DFT results

## Y₂ZnTiO₆ (R3)
r2SCAN results
CBM effective mass: 4.60 m_0